| compound | system | functional | remark | sum of the two in-plane components of the infrared intensity per cell [km/mol] |
|---|---|---|---|---|
| α-cristobalite SiO2(101) with 4.9 single silanols per nm² | band of the Si-O stretch of OH bonded to Si (mixed with the bend of OH bonded to Si; motion of the slab's own bonds; the lower in wavenumber of 2 such; one mode per cell) at the reacting site after the step O-HfCl3* + iPrOH → O-HfCl2(OiPr)* + HCl (earlier: HfCl4 binds at O-H and loses Cl as HCl), 1.6 nm² cell | PBEsol | not checked against measurements; another conformer than in r2SCAN+rVV10; the product may have lower forms; rough, from few k-points | 180 |